bare (11-20)-oriented 4H-SiC, etch step Br2(g) → Br (on 1 C and 1 Si) + Br (on 1 Si) (Br2 breaking its Br-Br bond), 1.07 nm² cell
functional: r2SCAN+rVV10
Br-Br distance at the transition state (a bond that the reaction breaks): 2.58 Å
lower bound on the transition state's imaginary frequency: 39 cm-1